hydroxylated α-Al₂O₃(11̄02) surface with 4.1 terminal and 4.1 bridging OH groups per nm², Si atom (in C3H9Si; bonded to 3 C, and to O of the surface) of reacted SiMe3Cl (split into C3H9Si (on O) and Cl (on Al)), θ = 0.82 nm⁻² / r²SCAN ΔSCF on r²SCAN+rVV10 geometries (remark: its lab check passed, but had no case like this; other products may be lower) / Si 2p3/2 core-level binding energy (CLBE, from the surface's pre-adsorption vacuum level, aligned to one measured peak) 106.32 eV
reaction Cu(acac)2(g) + HCOOH(g) → Cu(s) + Hacac(g) + CH3C(CH2)OH(g) + CH2CO(g) + CO2(g), Hacac: acetylacetone (enol), acac: acetylacetonate / r²SCAN+rVV10//rev-vdW-DF2 (remark: this method missed its lab check, putting depositions too far uphill) / reaction energy (electronic) 1.03 eV / Gibbs reaction energy at 200 °C, all gases at 1 bar each -0.66 eV / Gibbs reaction energy at 300 °C, all gases at 1 bar each -0.97 eV / Gibbs reaction energy at 400 °C, all gases at 1 bar each -1.29 eV
bixbyite indium oxide (space group No. 206), F–vacancy defect pair (F(O)–V(In)), In site, CN = 6 (O), d_avg = 2.19 Å, M = 2 μB (q = +2), 1 μB (q = +1) / HSE06 (remark: the same atoms are lower as another defect; such values missed their lab check) / E_rel (q = +2, from the q = +1 geometry) 0.89 eV / electron–phonon coupling strength (Huang–Rhys factor) in charge state +2, from the geometry of charge state +1 28 / effective vibrational energy ħΩ of the charge +2 state along the +2/+1 configuration coordinate 27 meV / E_rel (q = +1, from the q = +2 geometry) 1.10 eV / electron–phonon coupling strength (Huang–Rhys factor) in charge state +1, from the geometry of charge state +2 32 / effective vibrational energy ħΩ of the charge +1 state along the +2/+1 configuration coordinate 31 meV
RhAl (rhodium aluminide) (space group No. 221), vacancy-assisted Pt migration, Al-site substitutional–vacancy pair, vacancy also on the Al site / RPBE on r²SCAN geometries (remark: not checked against measurements; an upper bound; activation energies built on it missed their lab check) / Em (3D) 2.29 eV / energy of the highest solute–vacancy exchange transition state above the lowest-energy solute–vacancy pair 1.39 eV
zinc-blende indium phosphide (space group No. 216), Be–P defect pair (Be(In)–P(In)), Cs geometry, charge q = 0 / HSE06 at r²SCAN's lattice (remark: further local modes may be missing) / Be–P separation averaged over 3 neighbours of the defect's beryllium atom (64-site supercell, single-k-point sampling) 2.253 angstrom / average P–P bond length over 3 bonds to the defect P in a 64-site supercell with one k-point 2.290 angstrom
aqueous hydrolysis of the B-N bond in the boron nitride cluster model B(NH₂)(OH)-NHB(NH₂)₂, alt. to lowest path found, associative mechanism, pure H₂O, 3 additional explicit H₂O / ωB97M-V/C-PCM//B3LYP-D4 (remark: this method missed its lab check) / activation free energy at 25 °C (largest rise from the reactants or any earlier minimum) 94.1 kJ/mol
quartz (silica) (space group No. 154), Al–Li defect pair (Al(Si)–Liᵢ), charge -1, spin 1/2, about C1 symmetry, nucleus: O with 2 Si at 1.66 to 1.73 Å and 1 Li at 1.83 Å, 1.73 Å from the atom with the most spin / HSE06 (remark: this charge is never the stable one; the sign means little, as η is near 1) / oxygen-17 quadrupole coupling constant (QCC) 3.05 MHz / EFG asymmetry parameter η 0.96
B3-type GaN with cation-site occupancies of 25% Be and 25% Si, relaxed lattice parameters and positions (zero stress), one Ga₂₄Be₁₂Si₁₂N₄₈ SQS, no configurational averaging / r²SCAN+rVV10 (remark: not checked against measurements) / energy relative to the wurtzite phase -15.2 meV per formula unit
bulk AlN (P63mc) in which bismuth occupies 2.78% of the nitrogen positions (impurity density 1.3×10²¹ cm⁻³), periodic charge-neutral doping, pristine r2SCAN lattice constants, SOC not included / LAK on r²SCAN geometries (remark: not checked against measurements) / conduction band edge shift ΔEc on doping (lowest split level) -0.159 eV / fraction of conduction-band-edge spectral weight in the lowest of the split levels 82 % / energy of the second-lowest split conduction-band-edge level in the doped crystal relative to the undoped edge 1.248 eV / spectral weight of the second-lowest sublevel of the split CBM 9 %
amorphous oxide with a metal composition of In:Ga:Zn = 3:1:1, 13 O atoms (those within 4 Å of the defect) at an O vacancy (charge 0; the missing O was bonded to 4 In; nearest metals In at 1.8 Å, In at 1.9 Å, In at 2.3 Å, In at 2.8 Å and Zn at 3.8 Å) / r2SCAN (remark: not checked against measurements; a learned potential made the glass; the structure isn't a minimum in HSE06; includes a lasting rearrangement of the glass) / average initial-state O 1s core-level binding energy shift relative to the same atoms in the defect-free structure -0.04 eV
monoclinic (P21/c) Hf0.5Zr0.5O2 with Al on 3.12% of the cation sites and P on 3.12% of the cation sites, stress-free, one quasi-random Hf15Zr15AlPO64 cell / HSE06 on r²SCAN+rVV10 geometries (remark: not checked against measurements) / calculated band gap Eg (counting any defect levels) 5.39 eV
silicon-I, Sn–Co defect pair (Sn(Si)–Coᵢ), charge +1, spin 1, about C2v symmetry, nucleus: Si with 3 Si at 2.34 to 2.37 Å, 1 Co at 2.49 Å and 1 Sn at 2.57 Å, 2.49 Å from the atom with the most spin, mean of 2 alike / HSE06 (remark: the isotropic part lacks core polarization) / ²⁹Si HFC Axx (principal value of smallest magnitude) -5.10 MHz / intermediate-magnitude principal value of the ²⁹Si hyperfine tensor -7.70 MHz / largest-magnitude principal component of A(²⁹Si) -8.56 MHz